DFT results

At the DFT-HSE06 level, YScO<sub>2</sub>(O<sub>2</sub>) (Cm, #8) shows a computed minimum direct energy gap of 5.60 eV.
According to DFT-r2SCAN, the (100) facet of SiTe (Pnma, #62) has a surface energy σ of 0.1 J m⁻².
At the DFT-r2SCAN level, Pr<sub>3</sub>Pt<sub>3</sub>Sb<sub>4</sub> (I-43d, #220) shows an enthalpy of formation of -1.1 eV atom⁻¹.
According to DFT-HSE06, YCu2ScTe4 (P2/m) has a volume of 28 Å³/atom.